Simulation summary

With RPBE//rev-vdW-DF2, we obtain for cleavage of SiCl4* into SiCl3* + Cl* on a δ-Ni2Si(100) slab (cell axes b < a < c) terminated by Ni and pre-covered by 13.4 Si per nm² (1.05 nm² surface supercell) (remark: the surface itself rearranges; the saddle is mainly another motion than the bond's breaking) a reverse activation energy relative to the separately adsorbed products of 2.13 eV.
With rev-vdW-DF2, we obtain for the reaction CO2* → CO* + O* on Ir(211) precovered with 7.3 CO per nm² (1.09 nm² cell) (remark: this method missed its lab check on clean surfaces' barriers; the layer rearranges into a higher form than its reference, and a lower one may exist; the layer has a lower arrangement that the search missed; the barrier may be too high, as the path starts above the reactants' lowest state; counts from the reactant's rearranged layer) a reverse activation energy relative to the separately adsorbed products of 1.58 eV.
Calculations on the elementary step NiCl2* → NiCl* + Cl* on NiSi(111) (Ni/Si termination, Si precoverage 2.6 nm⁻²) (1.16 nm² surface supercell) with optB88-vdW//rev-vdW-DF2 (remark: the same calculation in rev-vdW-DF2 missed its lab check on clean surfaces' barriers) yield a reverse activation energy relative to the separately adsorbed products of 0.81 eV, an Ea,app (from the gas-phase reactant) of -3.31 eV and a transition-state energy relative to that on the clean surface, both referenced to the gas phase of 0.51 eV.
With optB88-vdW//rev-vdW-DF2, we obtain for the reaction MoO* → Mo* + O* on Si-terminated Mo3Si(110) precovered with 14.8 Si per nm² (1.35 nm² cell) (remark: the same calculation in rev-vdW-DF2 missed its lab check on clean surfaces' barriers; the surface itself rearranges; the layer has a lower arrangement that the search missed; the barrier may be too high, as the path starts above the reactants' lowest state; the saddle has no imaginary mode on a rigid slab; a lower path, on which other bonds change too, may exist) a reverse activation energy relative to the separately adsorbed products of 1.57 eV.
Calculations on the reaction SiH2I2* → SiHI2* + H* on Si-terminated IrSi(011) (axes b < a < c) precovered with 2.5 CH2CHCH2 per nm² (1.57 nm² cell) with r2SCAN+rVV10//rev-vdW-DF2 (remark: the same calculation in rev-vdW-DF2 missed its lab check on clean surfaces' barriers; the layer rearranges into a higher form than its reference, and a lower one may exist) yield a reverse activation energy relative to the separately adsorbed products of 2.28 eV.
Calculations on the reaction CH3OH* → CH3O* + H* on Ru(0001) precovered with 5.9 C2H5 per nm² (1.02 nm² cell) with RPBE//rev-vdW-DF2 yield a reverse activation energy relative to the separately adsorbed products of 1.04 eV and an Ea,app (from the gas-phase reactant) of 1.62 eV.
Calculations on the dissociation of adsorbed CH3OH into adsorbed CH2OH and H on O-precovered Mo(110) (10.7 O atoms per nm²) (1.12 nm² surface supercell) with r2SCAN+rVV10//rev-vdW-DF2 (remark: the same calculation in rev-vdW-DF2 missed its lab check on clean surfaces' barriers; the layer rearranges into a lower form than its reference; the layer has a lower arrangement that the search missed) yield a reverse activation energy relative to the separately adsorbed products of 1.08 eV.
Calculations on the reaction AlH(CH3)2* → AlH(CH3)* + CH3* on the Al/Ir termination of IrAl(110) precovered by Cl at 7.8 per nm² (1.02 nm² surface supercell) with r2SCAN+rVV10//rev-vdW-DF2 (remark: the same calculation in rev-vdW-DF2 missed its lab check on clean surfaces' barriers; the layer rearranges into a higher form than its reference, and a lower one may exist; the saddle has no imaginary mode on a rigid slab; the surface itself rearranges; the barrier may be too low, as DFT didn't follow the whole path) yield a reverse activation energy relative to the separately adsorbed products of 1.05 eV.